First-principles data

Calculations on CuCdVO$_{4}$ (Cmcm) with r²SCAN yield a shear modulus of 35.7 GPa and a Young's modulus of 97 GPa.
Calculations on Tl$_{2}$FeCl$_{5}$ (Cmcm) with r2SCAN+U+rVV10 yield a formation energy of -1.1 eV per atom.
Calculations on Y2O2BrCl (P4mm) with r²SCAN yield a formation energy of -3.3 eV per atom.
Calculations on Pb$_{2}$InSbO$_{6}$ (R3) with r2SCAN+rVV10 yield a magnetic moment of 0.0 μB per atom.